Computed values

formula & space group & system & theory & result \\
\hline
MgHgS$_{2}$ (010) & Pna2$_{1}$, #33 & film thickness 8.1 Å & HSE06 hybrid DFT & average nearest-neighbour interatomic distance 2.417 Å; distance between the top and bottom atomic planes of the slab 6.535 Å; separation of the closest pair of atoms 2.362 Å \\
MnP-type nickel monosilicide (001) & Pnma, #62 & film thickness 11.0 Å & r2SCAN meta-GGA & average nearest-neighbour interatomic distance 2.262 Å; distance between the top and bottom atomic planes of the slab 9.800 Å; separation of the closest pair of atoms 2.237 Å \\
NaBeP (11$\bar{2}$0) & P6$_{3}$/mmc, #194 & film thickness 5.5 Å & HSE06 hybrid DFT & average nearest-neighbour interatomic distance 2.264 Å; distance between the top and bottom atomic planes of the slab 4.060 Å; separation of the closest pair of atoms 1.954 Å \\
tantalum diarsenide (TaAs$_{2}$) & I4/mmm, #139 & (101)-oriented surface, film thickness 9.5 Å & r2SCAN meta-GGA & average nearest-neighbour interatomic distance 2.661 Å; distance between the top and bottom atomic planes of the slab 8.696 Å; separation of the closest pair of atoms 2.637 Å \\
Cd$_{2}$ZnSeTe$_{2}$ (100) & I$\bar{4}$m2, #119 & film thickness 6.6 Å & HSE06 hybrid DFT & average nearest-neighbour interatomic distance 2.637 Å; distance between the top and bottom atomic planes of the slab 4.928 Å; separation of the closest pair of atoms 2.605 Å \\
SnSiTe$_{3}$ & P$\bar{3}$1m, #162 & sheet, 1L & r2SCAN+rVV10 & average nearest-neighbour interatomic distance 2.583 Å; distance between the outermost atomic planes 3.940 Å; unit-cell edge length a 7.085 Å \\
Y6Sb5Se & C2/m & (010) surface, 19.2 Å film & r2SCAN meta-GGA & average nearest-neighbour interatomic distance 3.018 Å; distance between the top and bottom atomic planes of the slab 17.71 Å; separation of the closest pair of atoms 2.848 Å \\
Ag$_{2}$Sn (100) & I4/mmm, #139 & film thickness 7.3 Å & r2SCAN meta-GGA & average nearest-neighbour interatomic distance 2.843 Å; distance between the top and bottom atomic planes of the slab 5.434 Å; separation of the closest pair of atoms 2.835 Å \\